First-principles data

Calculations on SnIn2Se4 (R-3m) with DFT-LDA yield a ΔE_f of -0.47 eV/atom. Calculations on InSn (Pm-3m) with MACE-MPA-0 (machine-learned potential) yield a ΔE_f of 0.04 eV/atom. Calculations on La2Al2TeSe3 (Pm) with optPBE-vdW yield a ΔE_f of -1.36 eV/atom. Calculations on Al3PSb2 (Pmm2) with HSE (remark: doubtful: it includes the strain energy of another functional's geometry) yield a ΔE_f of -0.38 eV/atom.